DFT results

With DFT-HSE06, we obtain for SrGaO2Cl [C2/m] a calculated E_gap of 5.10 eV. With r2SCAN+rVV10, we obtain for Ca2InGaSe5 [Cmc21] a calculated direct gap Eg^dir of 1.71 eV. With r2SCAN+U, we obtain for Ca2MnWO6 [R3] an E_hull of 25 meV/atom and a density ρ of 5.58 g cm⁻³. With DFT-r2SCAN, we obtain for YGeSe [I4/mmm] a per-atom electron population of the occupied Y(4d) states of 1.9, a per-atom electron population of the occupied Ge(4s) states of 1.5, an EF-referenced center of mass of the occupied Ge 4s partial DOS of -7.92 eV, a per-atom electron population of the occupied Ge(4p) states of 2.7, a per-atom electron population of the occupied Se(4p) states of 4.6 and an EF-referenced center of mass of the occupied Se 4p partial DOS of -2.99 eV. With r2SCAN+rVV10 shifted to the HSE06 gap, we obtain for Tl4PoSe4 [C2/m] a RI (long-wavelength limit) of 4.00, an optical permittivity ε_opt of 16.0, a real refractive index (589 nm) of 5.70, a long-wavelength Δn of 0.079, a birefringence (λ = 589 nm) of 0.575 and a direct absorption onset at α = 1 μm⁻¹ of 1.23 eV. Calculations on Sc5Si6 [Cmmm] with DFT-r2SCAN yield an interband contribution to ε2 at 0.5 eV of 48, an interband contribution to ε2 at 0.75 eV of 36, an interband contribution to ε2 at 1 eV of 24, an interband contribution to ε2 at 1.25 eV of 21, an interband contribution to ε2 at 1.5 eV of 20 and an interband contribution to ε2 at 2 eV of 20. With DFT-r2SCAN, we obtain for TbIr3B2 [P6/mmm] a reflectivity (450 nm) of 46 %, a reflectivity (550 nm) of 57 %, a reflectivity (633 nm) of 54 % and a reflectivity (650 nm) of 53 %. Calculations on PdO2 [P63mc] with r2SCAN+rVV10 shifted to the HSE06 gap yield a RI (long-wavelength limit) of 2.95, an optical permittivity ε_opt of 8.69, a real refractive index (589 nm) of 3.24, a long-wavelength Δn of 0.674, a birefringence (λ = 589 nm) of 0.768 and a νd of 7.9. With r2SCAN+rVV10, we obtain for C9H11AlO2S [P-1] a heat of formation of -0.30 eV per atom. With r2SCAN+rVV10, we obtain for CsKAsP2 [Fmmm] an average volume of cesium atoms by Bader partitioning of 37.9 Å³, an average volume of potassium atoms by Bader partitioning of 22.3 Å³, an average volume of arsenic atoms by Bader partitioning of 36.1 Å³ and an average volume of phosphorus atoms by Bader partitioning of 29.9 Å³. Calculations on HfPd6Cu [P4/mmm] with DFT-r2SCAN yield an avg. Bader charge (Hf) of 1.88 e, an avg. Bader charge (Pd) of -0.36 e and an avg. Bader charge (Cu) of 0.28 e. Calculations on ScTa4B6 [Cmmm] with DFT-r2SCAN yield an avg. Bader charge (Sc) of 1.56 e, an avg. Bader charge (Ta) of 1.15 e and an avg. Bader charge (B) of -1.03 e. With DFT-r2SCAN, we obtain for EuPd2P2 [I4/mmm] a 400–700 nm absorption cross section per volume of a sphere in water in the small-particle limit of 19 μm²/μm³ and a 700–1350 nm absorption cross section per volume of a sphere in water in the small-particle limit of 10 μm²/μm³. With DFT-r2SCAN, we obtain for EuZn13 [Fm-3c] a site-projected magnetic moment of Eu of 6.89 Bohr magnetons. With DFT-r2SCAN, we obtain for Ca2CuIn3 [Cm] an interband contribution to ε2 at 0.5 eV of 31, an interband contribution to ε2 at 0.75 eV of 35, an interband contribution to ε2 at 1 eV of 30, an interband contribution to ε2 at 1.25 eV of 26, an interband contribution to ε2 at 1.5 eV of 26 and an interband contribution to ε2 at 2 eV of 23. With DFT-r2SCAN, we obtain for YCo9Si2 [I41/amd] a bulk modulus B of 164 GPa. With DFT-r2SCAN, we obtain for Mg4Cu2Ga3 [C2/m] a ρ × λ (worst axis) of 17.5 ×10⁻¹⁶ Ω m². Calculations on Cr2Si2O7 [C2/m] with r2SCAN+U yield a heat of formation of -2.70 eV per atom. Calculations on Rb3K3CrCl8 [C2/m] with r2SCAN+U+rVV10 yield a b-axis electron effective mass of 5.3 m_0 and an electron effective mass along [001] of 8.5 m_0. With DFT-r2SCAN, we obtain for ErZn3 [Pnma] a real relative permittivity (n² − k²) at 633 nm of -2.9 and an imaginary dielectric function ε2(633 nm) of 20. With r2SCAN+rVV10, we obtain for K6AtCl5 [C2/m] an avg. Bader charge (K) of 0.84 e, an avg. Bader charge (At) of -0.76 e and an avg. Bader charge (Cl) of -0.86 e. With DFT-r2SCAN, we obtain for Li2PaWO6 [P-1] a heat of formation of -2.79 eV per atom. With r2SCAN+rVV10, we obtain for K2US3 [C2/m] a U 6d PDOS at EF (states/eV/U atom) of 0.046, a U 5f PDOS at EF (states/eV/U atom) of 0.69 and a S 3p PDOS at EF (states/eV/S atom) of 0.028. Calculations on Pd5InTe [P4/mmm] with DFT-r2SCAN yield a ρ × λ (worst axis) of 19.8 ×10⁻¹⁶ Ω m².